Computed values

| Formula | Symmetry | System | Method | Remark | Average DOS within approximately ±0.4 eV of the Fermi level [states/eV per atom] |
|---|---|---|---|---|---|
| Mo3Se8Ta | - | two-dimensional (2D) nanosheet | r2SCAN meta-GGA | - | 0.316 |
| BNi2 | I4/mcm | substitutional S on the B site (SB), 25% S | rSCAN | - | 0.434 |
| InMgNi2 | I4/mmm | - | AM05 | - | 0.586 |
| Cu5AuSn2 | Amm2 | Pb substituting for Sn (site 2 of 2), 25% Pb | DFT (PBEsol) | - | 0.284 |
| AgAl6 | R-3 | substitutional Au on the Ag site (AuAg), 1 in 4 | DFT (PBE) | - | 0.378 |
| Mo2RuW3 | Amm2 | - | revPBE | - | 0.866 |
| BeC2S2Si2Zn | - | two-dimensional (2D) nanosheet | vdW-DF-cx | - | 0.159 |
| A15 SiV3 | - | - | DFT (PBEsol) | doubtful: the average over energy may be far from the value at the Fermi level itself, and can even change the other way | 1.142 |
| ZrGa2-type Al2Ti | - | neutral Al vacancy (VAl) (site 3 of 3), 36-atom cell | DFT (PBE) | - | 0.570 |
| MoSe2Te2Ti | P3m1 | neutral Te antisite on the Ti site (TeTi), 24-atom cell | r2SCAN+rVV10 | - | 0.287 |
| Ga4S3Te3 | Cm | - | PBE+D3 | - | 0.263 |
| CGe3Si4 | R3m | neutral C antisite on the Si site (CSi) (site 2 of 4), 32-atom cell | GFN1-xTB (tight binding) | - | 0.121 |